DFT results

At the rev-vdW-DF2 level, solid Os(C14H15)(C5Me5) (C14H15 has SMILES Cc1c2c(c(C)[c-]3cccc13)CCC2) (P-1 molecular solid, 2 f.u. in each primitive cell, hypothetical packing borrowed from the analogous ruthenium compound) shows an Os-C bond length (avg.) of 2.203 Å, a shortest intermolecular C···C distance of 3.15 Å, a nearest C–H distance between neighboring molecules of 2.60 Å and a shortest intermolecular H···H distance of 2.10 Å.